r2SCAN gives a Ga atom (bonded to 4 O; 3.61 Å from the defect) at an O vacancy (charge +2; the missing O was bonded to 2 Ga and 1 Zn; nearest metals Ga at 2.0 Å, Ga at 2.1 Å, Zn at 2.5 Å, Ga at 3.3 Å and Ga at 3.4 Å) in a-Ga-Zn-O (cation ratio Ga:Zn = 1:1) (remark: not checked against measurements; a learned potential made the glass; without the cell's charged background, about 0.2 eV higher per unit of positive charge; with the core hole its sign may differ) an initial-state Ga 1s core-level shift (CLS) from the mean Ga binding energy in the defect-free film of 0.04 eV and an initial-state Ga 1s core-level binding energy shift relative to the same atom in the defect-free structure of 0.09 eV.
r2SCAN predicts that a Ga atom (bonded to 5 O; 2.56 Å from the defect) at interstitial H (charge +1; as a hydroxyl; nearest metals Ga at 2.4 Å, Zn at 2.5 Å, Zn at 2.5 Å, Ga at 2.6 Å and Ga at 2.8 Å) in a-Ga-Zn-O (cation ratio Ga:Zn = 5:1) (remark: not checked against measurements; a learned potential made the glass; without the cell's charged background, about 0.2 eV higher per unit of positive charge; with the core hole its sign may differ) has an initial-state Ga 1s core-level shift (CLS) from the mean Ga binding energy in the defect-free film of 0.20 eV and an initial-state Ga 1s core-level binding energy shift relative to the same atom in the defect-free structure of 0.09 eV.
r2SCAN predicts that a Ga atom (bonded to 5 O; 3.56 Å from the defect) at interstitial H (charge +1; as a hydroxyl; nearest metals Ga at 2.5 Å, In at 2.6 Å, Ga at 2.7 Å, Ga at 2.8 Å and In at 3.2 Å) in amorphous In-Ga oxide (In:Ga = 1:2) (remark: not checked against measurements; a learned potential made the glass; without the cell's charged background, about 0.2 eV higher per unit of positive charge; with the core hole its sign may differ) has an initial-state Ga 1s core-level shift (CLS) from the mean Ga binding energy in the defect-free film of -0.04 eV and an initial-state Ga 1s core-level binding energy shift relative to the same atom in the defect-free structure of 0.09 eV.
r2SCAN gives a Ga atom (bonded to 5 O; to 4 O without the defect; 3.99 Å from the defect) at interstitial H (charge -1; as H on metal; nearest metals Ga at 1.5 Å, Ga at 2.2 Å, Ga at 2.7 Å, Ga at 2.8 Å and Ga at 2.9 Å) in amorphous Ga<sub>2</sub>O<sub>3</sub> (remark: not checked against measurements; a learned potential made the glass; usually not the lowest form at this charge; without the cell's charged background, about 0.2 eV higher per unit of positive charge; with the core hole its sign may differ) an initial-state Ga 1s core-level shift (CLS) from the mean Ga binding energy in the defect-free film of -0.09 eV and an initial-state Ga 1s core-level binding energy shift relative to the same atom in the defect-free structure of -0.45 eV.
r2SCAN gives a Ga atom (bonded to 5 O; 3.66 Å from the defect) at an O vacancy holding one H (charge -1; as H on metal; the missing O was bonded to 1 In and 2 Ga; nearest metals Ga at 1.6 Å, Ga at 2.0 Å, In at 2.2 Å, Ga at 3.3 Å and Ga at 3.3 Å) in a-In-Ga-O (cation ratio In:Ga = 1:5) (remark: not checked against measurements; a learned potential made the glass; metals trap two of the electrons, and in HSE06 such forms are almost never as stable as charge +1; without the cell's charged background, about 0.2 eV higher per unit of positive charge; with the core hole its sign may differ) an initial-state Ga 1s core-level shift (CLS) from the mean Ga binding energy in the defect-free film of -0.09 eV and an initial-state Ga 1s core-level binding energy shift relative to the same atom in the defect-free structure of 0.16 eV.
r2SCAN gives a Ga atom (bonded to 4 O; 3.54 Å from the defect) at an O vacancy with one H 3.4 Å away (charge +1; as H on metal; the missing O was bonded to 2 Ga and 1 Zn; the metals nearest to the vacant site are Ga at 1.7 Å, Ga at 2.0 Å, Zn at 2.1 Å, Ga at 3.3 Å and Zn at 3.4 Å) in a-Ga-Zn-O (cation ratio Ga:Zn = 2:1) (remark: not checked against measurements; a learned potential made the glass; without the cell's charged background, about 0.2 eV higher per unit of positive charge; with the core hole its sign may differ) an initial-state Ga 1s core-level shift (CLS) from the mean Ga binding energy in the defect-free film of -0.13 eV and an initial-state Ga 1s core-level binding energy shift relative to the same atom in the defect-free structure of 0.04 eV.